Pb₂Ti₃O₈ [C2/m]; r2SCAN+U; magnetic moment: 0.00 μ_B/atom
Tb2MgNi2Cd2 [Cmmm]; r2SCAN (remark: 4f moments left out); magnetic moment: 0.00 μ_B/atom
AcSnO [P4/nmm]; rev-vdW-DF2; magnetic moment: 0.00 μ_B/atom
Zr2RuOs [Fm-3m]; r2SCAN; magnetic moment: 0.00 μ_B/atom